Q: What does r2SCAN+rVV10 give for LaAu2Bi (P63/mmc)?
A: The states at Fermi level with spin-orbit coupling is 0.25 per eV per atom.

Q: What does DFT (r2SCAN) give for TaV2W3Mo6 (Cmmm)?
A: The states at Fermi level with spin-orbit coupling is 0.41 per eV per atom.

Q: What does DFT (r2SCAN) give for W3B2 (P4/mbm)?
A: The states at Fermi level with spin-orbit coupling is 0.41 per eV per atom and the cohesive energy with spin-orbit coupling is 7.30 eV/atom.

Q: What does DFT (r2SCAN) give for Ru4Rh2Pt3 (C2/m, no. 12)?
A: The states at Fermi level with spin-orbit coupling is 0.95 per eV per atom and the cohesive energy with spin-orbit coupling is 5.61 eV/atom.

Task: estimate the DFT (r2SCAN) result for Pt6Sn2B (C2/m, no. 12).
Answer: states at Fermi level with spin-orbit coupling 0.28 per eV per atom

Q: What does DFT (r2SCAN) give for Hf6In2Al (P-62m, no. 189)?
A: The states at Fermi level with spin-orbit coupling is 0.59 per eV per atom.

Task: estimate the DFT (r2SCAN) result for Pd4PtCu4 (I4/mmm, no. 139).
Answer: states at Fermi level with spin-orbit coupling 0.60 per eV per atom

Task: estimate the DFT (r2SCAN) result for alpha-ReO2.
Answer: states at Fermi level with spin-orbit coupling 0.13 per eV per atom

Task: estimate the DFT (r2SCAN) result for LaScNi2Sn2 (P-3m1, no. 164).
Answer: states at Fermi level with spin-orbit coupling 0.41 per eV per atom

Q: What does DFT (r2SCAN) give for Hf2Rh5Sn (Pbam, no. 55)?
A: The states at Fermi level with spin-orbit coupling is 0.43 per eV per atom.

Q: What does DFT (r2SCAN) give for Pt8Cu2Ga (C2/m, no. 12)?
A: The states at Fermi level with spin-orbit coupling is 0.72 per eV per atom.

Task: estimate the DFT (r2SCAN) result for RhPd4Pt5 (P4/mmm).
Answer: states at Fermi level with spin-orbit coupling 1.55 per eV per atom

Task: estimate the r2SCAN+rVV10 result for Rb3CePu3S8 (R-3m, no. 166).
Answer: states at Fermi level with spin-orbit coupling 0.92 per eV per atom

Task: estimate the DFT (r2SCAN) result for HfPd14Zn (P4/mmm, no. 123).
Answer: states at Fermi level with spin-orbit coupling 0.86 per eV per atom

Task: estimate the DFT (r2SCAN) result for Ti4Pd3Pt (Pmmm, no. 47).
Answer: states at Fermi level with spin-orbit coupling 1.16 per eV per atom

Q: What does DFT (r2SCAN) give for ScPt5Si (P4/mmm)?
A: The states at Fermi level with spin-orbit coupling is 0.34 per eV per atom and the cohesive energy with spin-orbit coupling is 5.89 eV/atom.

Q: What does r2SCAN+rVV10 give for Hf5Te8 (C2/m, no. 12)?
A: The states at Fermi level with spin-orbit coupling is 0.41 per eV per atom.

Q: What does DFT (r2SCAN) give for Ti5Ta5P6 (Amm2, no. 38)?
A: The states at Fermi level with spin-orbit coupling is 0.53 per eV per atom and the cohesive energy with spin-orbit coupling is 6.06 eV/atom.

Task: estimate the DFT (r2SCAN) result for Y2NiIrAl (Imm2).
Answer: states at Fermi level with spin-orbit coupling 0.73 per eV per atom and cohesive energy with spin-orbit coupling 5.30 eV/atom

Q: What does DFT (r2SCAN) give for TaAlGe (F222, no. 22)?
A: The states at Fermi level with spin-orbit coupling is 0.29 per eV per atom.

Q: What does DFT (r2SCAN) give for La3Pt4P2 (C2/m)?
A: The states at Fermi level with spin-orbit coupling is 0.37 per eV per atom and the cohesive energy with spin-orbit coupling is 5.72 eV/atom.

Q: What does DFT (r2SCAN) give for VNiPt (Pmmn, no. 59)?
A: The states at Fermi level with spin-orbit coupling is 0.69 per eV per atom and the cohesive energy with spin-orbit coupling is 5.19 eV/atom.

Q: What does DFT (r2SCAN) give for V4CoIr4 (I4/mmm)?
A: The states at Fermi level with spin-orbit coupling is 0.73 per eV per atom and the cohesive energy with spin-orbit coupling is 5.83 eV/atom.

Q: What does r2SCAN+rVV10 give for La6Bi2Sb3Te (C2/m)?
A: The states at Fermi level with spin-orbit coupling is 0.24 per eV per atom.

Task: estimate the DFT (r2SCAN) result for Pd8AlSn2 (Immm, no. 71).
Answer: states at Fermi level with spin-orbit coupling 0.30 per eV per atom

Task: estimate the DFT (r2SCAN) result for Mo2Rh2Pt (C2/c, no. 15).
Answer: states at Fermi level with spin-orbit coupling 0.80 per eV per atom

Task: estimate the DFT (r2SCAN) result for Au5Al3 (Cm, no. 8).
Answer: states at Fermi level with spin-orbit coupling 0.22 per eV per atom

Task: estimate the DFT (r2SCAN) result for Ta3Si (Pnma).
Answer: states at Fermi level with spin-orbit coupling 0.31 per eV per atom and cohesive energy with spin-orbit coupling 7.20 eV/atom

Task: estimate the r2SCAN+rVV10 result for CaScSb2 (R-3m, no. 166).
Answer: states at Fermi level with spin-orbit coupling 0.46 per eV per atom

Task: estimate the DFT (r2SCAN) result for In3Ga3Sn (R-3, no. 148).
Answer: states at Fermi level with spin-orbit coupling 0.37 per eV per atom

Task: estimate the r2SCAN+rVV10 result for NaSn3SbTe5 (R3m).
Answer: states at Fermi level with spin-orbit coupling 0.008 per eV per atom

Task: estimate the r2SCAN+rVV10 result for La3Pt3Bi4 (I-43d, no. 220).
Answer: states at Fermi level with spin-orbit coupling 0.75 per eV per atom